Calculated properties

the aqueous cleavage of the Sb-O bond of Sb(OH)2-OSb(OH)2 (a cluster model of the native oxide of a III-V compound of Sb) by HF, 3 further explicit waters, etchant at 1 mol/L, associative path by ωB97M-V/SMD//B3LYP-D4 (remark: this method missed its lab check; in ωB97M-V/SMD it lies below a neighboring minimum, so is no barrier from that side) → ΔG_TS1 vs. isolated reactants (Sb–F bond making plus 2 H transfers, T = 25 °C) 28.2 kJ mol⁻¹
aqueous Ge–Ge hydrolysis of the germanium model cluster GeH2(GeH3)–GeH3, 3 additional explicit water molecules, pure water, direct pathway without an adduct by ωB97M-V/SMD//B3LYP-D4 (remark: this method missed its lab check; no saddle was found, so a constrained structure stands in for it) → relative Gibbs free energy of TS1 (Ge-O bond making, Ge-Ge bond breaking, 25 °C, separated reactants = 0) 168.8 kJ mol⁻¹
In-O scission by HO2⁻(aq) (no O-O scission in the anion, In2O3 modeled as the cluster In(OH)2(H2O)-OIn(OH)2(H2O)), 3 added explicit waters, c(etchant) = 1 mol/L, via initial addition of the new group to the metal by r²SCAN-D4/SMD//B3LYP-D4 (remark: this method missed its lab check; no saddle was found, so a constrained structure stands in for it; includes the metal's uptake of water; the metal may hold too few waters; forms with a further bridge, which can be much lower, were left out) → ΔG of TS1 for In-O bond formation at 25 °C with respect to the separate reactants -59.6 kJ mol⁻¹
HF-assisted Si-O hydrolysis step in aqueous etching of SiO2 (modeled by the Si(OH)2F-OSi(OH)3 cluster), 3 added explicit waters, c(etchant) = 1 mol/L, along the associative path by ωB97M-V/C-PCM//B3LYP-D4 (remark: this method missed its lab check; in ωB97M-V/SMD it lies below a neighboring minimum, so is no barrier from that side) → ΔG of TS1 for Si-O bond formation at 25 °C with respect to the separate reactants 43.8 kJ mol⁻¹
aqueous oxidation of the Si-Si bond of SiH2-SiH2 in the ring SiH2(SiH2)3 (a cluster model of amorphous silicon) by peracetic acid, stepwise oxidation mechanism, 3 additional explicit waters, etchant concentration 1 mol/L by PBE0-D3(BJ)/SMD//B3LYP-D4 (remark: this method missed its lab check; in ωB97M-V/SMD it lies below a neighboring minimum, so is no barrier from that side) → ΔG_TS1 vs. isolated reactants (Si–O bond making plus 2 H transfers, T = 25 °C) 69.6 kJ mol⁻¹
the aqueous oxidation of the Si-H bond of Si(NH2)3-H (a cluster model of hydrogen-rich nitride or polysilazane) by peracetic acid, 3 further explicit waters, etchant at 1 mol/L, multistep oxidation by LC-ωPBE-D3(BJ)/SMD//B3LYP-D4 (remark: this method missed its lab check; the vibrations don't confirm a saddle) → ΔG of TS1 for Si-O bond formation at 25 °C with respect to the separate reactants 23.7 kJ mol⁻¹
aqueous SiF3-OSi(OSiH3)3 + H3PO4 reaction (Si–O cleavage, SiO2 cluster model), 3 added explicit waters, c(etchant) = 1 mol/L, along the associative path by LC-ωPBE-D3(BJ)/SMD//B3LYP-D4 (remark: this method missed its lab check; in ωB97M-V/SMD it lies below a neighboring minimum, so is no barrier from that side) → ΔG of TS1 for Si-O bond formation at 25 °C with respect to the separate reactants 19.7 kJ mol⁻¹, Gibbs free energy change from the isolated reactants to the second transition state (hydrogen transfer) at 25 °C 29.2 kJ mol⁻¹
the aqueous cleavage of the Si-O bond of SiF3-OSiH3 (a cluster model of SiO2) by water (helped by ethylenediamine), 3 further explicit waters, etchant at 1 mol/L, associative path by ωB97M-V/C-PCM//B3LYP-D4 (remark: this method missed its lab check; no saddle was found, so a constrained structure stands in for it; in ωB97M-V/SMD it lies below a neighboring minimum, so is no barrier from that side) → ΔG_TS1 referenced to the separate reactants (Si–O bond making and H transfer, T = 25 °C) 29.1 kJ mol⁻¹
the aqueous cleavage of the Sb-O bond of Sb(OH)2-OSb(OH)2 (a cluster model of the native oxide of a III-V compound of Sb) by acid hydrolysis with H3O⁺, 3 further explicit waters, etchant at 1 mol/L, associative path by r²SCAN-D4/SMD//B3LYP-D4 (remark: this method missed its lab check; in ωB97M-V/SMD it lies below a neighboring minimum, so is no barrier from that side; probably too high, as the hydronium must stay beside the bond) → ΔG of TS1 for Sb-O bond formation at 25 °C with respect to the separate reactants 9.6 kJ mol⁻¹
Ge-O bond-breaking step in wet etching of GeO2 (modeled by the Ge(OGeH3)(OH)2-OGeH3 cluster) by liquid water, associative reaction in pure water with 3 more waters included explicitly by ωB97M-V/SMD//B3LYP-D4 (remark: this method missed its lab check; in ωB97M-V/SMD it lies below a neighboring minimum, so is no barrier from that side) → ΔG of TS1 for Ge-O bond formation at 25 °C with respect to the separate reactants 32.3 kJ mol⁻¹, free energy of the second transition state (2 hydrogen transfers) with respect to the isolated reactants at 25 °C 63.2 kJ mol⁻¹, ΔG(TS3, H transfer) vs. separated reactants at 25 °C 60.7 kJ mol⁻¹
the aqueous cleavage of the Si-H bond of Si(GeH3)F2-H (a cluster model of SiGe) by HF, 3 further explicit waters, etchant at 1 mol/L, associative path by DLPNO-CCSD(T)/CBS//B3LYP-D4 plus ωB97M-V/SMD solvation (remark: this method missed its lab check; in ωB97M-V/SMD it lies below a neighboring minimum, so is no barrier from that side) → ΔG_TS1 referenced to the separate reactants (Si–F bond making and H transfer, T = 25 °C) 32.9 kJ mol⁻¹
hydrolysis of the Si–O bond in SiH2(OSiH3)–OSiH3 (hydrogen silsesquioxane cluster model) in water, associative reaction in pure water with 3 more waters included explicitly by ωB97M-V/C-PCM//B3LYP-D4 (remark: this method missed its lab check; in ωB97M-V/SMD it lies below a neighboring minimum, so is no barrier from that side; the vibrations don't confirm a saddle) → ΔG of TS1 for Si-O bond formation at 25 °C with respect to the separate reactants 46.2 kJ mol⁻¹
Ge–Ge bond scission in the Ge model cluster GeH(GeH3)F–GeH3 by F⁻(aq), 3 added explicit waters, c(etchant) = 1 mol/L, along the associative path by r²SCAN-D4/SMD//B3LYP-D4 (remark: this method missed its lab check; no saddle was found, so a constrained structure stands in for it; in ωB97M-V/SMD it lies below a neighboring minimum, so is no barrier from that side) → ΔG of TS1 for Ge-F bond formation at 25 °C with respect to the separate reactants 32.2 kJ mol⁻¹
attack of aqueous HO2⁻ on the Si model cluster Si(SiH3)F2-SiH3 that splits the Si–Si bond while preserving the anion's O–O linkage, 3 added explicit waters, c(etchant) = 1 mol/L, along the associative path by r²SCAN-D4/SMD//B3LYP-D4 (remark: this method missed its lab check; no saddle was found, so a constrained structure stands in for it) → ΔG of TS1 for Si-O bond formation at 25 °C with respect to the separate reactants 18.9 kJ mol⁻¹
rupture of the Si–O bond of the HSQ model compound SiH3–OSiH3 by the F⁻ anion in aqueous media, 3 added explicit waters, c(etchant) = 1 mol/L, along the associative path by PBE0-D3(BJ)/SMD//B3LYP-D4 (remark: this method missed its lab check; no saddle was found, so a constrained structure stands in for it) → ΔG of TS1 for Si-F bond formation at 25 °C with respect to the separate reactants 56.8 kJ mol⁻¹, ΔG_TS2 relative to the free reactants (Si-O breaking, T = 25 °C) 66.7 kJ mol⁻¹
the aqueous cleavage of the Ge-O bond of GeF3-OSiH3 (a cluster model of SiGe's oxide) by HCl, 3 further explicit waters, etchant at 1 mol/L, its parts already together, associative path by ωB97M-V/C-PCM//B3LYP-D4 (remark: this method missed its lab check; no saddle was found, so a constrained structure stands in for it; in ωB97M-V/SMD it lies below a neighboring minimum, so is no barrier from that side) → ΔG of TS1 for Ge-Cl bond formation at 25 °C with respect to the separate reactants 31.0 kJ mol⁻¹
wet-etch step in which aqueous H2O2 breaks the Si-O bond of the SiO2 cluster model Si(OH)2F-OSiH3 while keeping its own O-O bond, 3 added explicit waters, c(etchant) = 1 mol/L, along the associative path by PBE0-D3(BJ)/SMD//B3LYP-D4 (remark: this method missed its lab check; in ωB97M-V/SMD it lies below a neighboring minimum, so is no barrier from that side) → ΔG_TS1 referenced to the separate reactants (Si–O bond making and H transfer, T = 25 °C) 46.9 kJ mol⁻¹
the aqueous cleavage of the Si-H bond of Si(OSiH3)(SiH3)2-H (a cluster model of silicon's native oxide) by water, 3 further explicit waters, in pure water, associative path by r²SCAN-D4/SMD//B3LYP-D4 (remark: this method missed its lab check; in ωB97M-V/SMD it lies below a neighboring minimum, so is no barrier from that side) → ΔG_TS1 vs. isolated reactants (Si–O bond making plus 2 H transfers, T = 25 °C) 80.2 kJ mol⁻¹
HF2⁻-induced splitting of GeH3-SnH3 (GeSn model cluster) at its Ge–Sn bond under aqueous conditions, microsolvated by 3 additional H2O, c(etchant) = 1 mol/L, direct path without an adduct by ωB97M-V/C-PCM//B3LYP-D4 (remark: this method missed its lab check; no saddle was found, so a constrained structure stands in for it) → G(TS1) − G(separated reactants) for Ge-F formation and Ge-Sn cleavage at 25 °C 125.0 kJ mol⁻¹, G(TS2) − ΣG(isolated reactants) for the Ge–O bond-forming step at 25 °C 124.0 kJ mol⁻¹
aqueous cleavage of the Si-Si bond of Si(OH)-Si at a corner of a ten-atom cage cut from silicon and capped with H, as on a (111) face (a cluster model of silicon) by HF, 3 added explicit waters, c(etchant) = 1 mol/L, along the associative path by ωB97M-V/C-PCM//B3LYP-D4 (remark: this method missed its lab check; in ωB97M-V/SMD it lies below a neighboring minimum, so is no barrier from that side) → ΔG_TS1 vs. isolated reactants (Si–F bond making plus 2 H transfers, T = 25 °C) 70.4 kJ mol⁻¹
aqueous cleavage of the Si-O bond of Si(OSi(OH)3)F2-OSi(OH)3 (a cluster model of SiO2) by H3PO4, 3 added explicit waters, c(etchant) = 1 mol/L, along the associative path by r²SCAN-D4/SMD//B3LYP-D4 (remark: this method missed its lab check; in ωB97M-V/SMD it lies below a neighboring minimum, so is no barrier from that side) → ΔG of TS1 for Si-O bond formation at 25 °C with respect to the separate reactants 12.7 kJ mol⁻¹
H2PO4⁻-induced splitting of WO2(OH)-OWO2OH (WO3 model cluster) at its W–O bond under aqueous conditions, 3 added explicit waters, c(etchant) = 1 mol/L, via initial addition of the new group to the metal by PBE0-D3(BJ)/SMD//B3LYP-D4 (remark: this method missed its lab check; in ωB97M-V/SMD it lies below a neighboring minimum, so is no barrier from that side; includes the metal's uptake of water; the metal may hold too few waters; forms with a further bridge, which can be much lower, were left out) → ΔG_TS1 referenced to the separate reactants (W–O bond making and H transfer, T = 25 °C) -40.9 kJ mol⁻¹
F⁻-assisted hydrolysis of the Si–O bond in SiF3-OSiH3 (SiO2 cluster model) in aqueous solution, 3 added explicit waters, c(etchant) = 1 mol/L, along the associative path by DLPNO-CCSD(T)/CBS//B3LYP-D4 plus ωB97M-V/SMD solvation (remark: this method missed its lab check; no saddle was found, so a constrained structure stands in for it; in ωB97M-V/SMD it lies below a neighboring minimum, so is no barrier from that side) → ΔG of TS1 for Si-F bond formation at 25 °C with respect to the separate reactants 19.4 kJ mol⁻¹
the aqueous cleavage of the Si-N bond of Si(NHSiH3)3-NH2 (a cluster model of silicon nitride) by water (helped by NH4⁺), 3 further explicit waters, etchant at 1 mol/L, associative path by r²SCAN-D4/SMD//B3LYP-D4 (remark: this method missed its lab check; the vibrations don't confirm a saddle) → ΔG_TS1 referenced to the separate reactants (Si–O bond making and H transfer, T = 25 °C) 54.7 kJ mol⁻¹